{"compound": "zinc-blende BP", "space_group": "F-43m", "system": "Sb on P's site, neutral, 1e20 defects/cm³", "method": "HSE06 (partly with r²SCAN force constants) + T-matrix and Boltzmann transport", "remark": "the same calculation in r2SCAN missed its lab check", "mean phonon-defect scattering rate (1.5 THz) [ns⁻¹]": 0.35, "mean phonon-defect scattering rate (2 THz) [ns⁻¹]": 1.3, "mean phonon-defect scattering rate (3 THz) [ns⁻¹]": 13, "mean phonon-defect scattering rate (4 THz) [ns⁻¹]": 190, "mean phonon-defect scattering rate (6 THz) [ns⁻¹]": 110, "mean phonon-defect scattering rate (8 THz) [ns⁻¹]": 82}